{"formula": "hexagonal Y2O2S (01-11)", "case": "outermost layer O, subsurface Y, from the bulk band edges", "xc": "HSE", "E_vac − E_VBM [eV]": 6.02}
{"formula": "CdCN2 (01-12)", "sg": "R-3m", "case": "outermost layer N, subsurface CdC, from the bulk band edges", "xc": "r²SCAN", "E_vac − E_VBM [eV]": 5.26}